According to r2SCAN, Nb2CoRh in #123 has a V/N of 15.1 Å3/atom.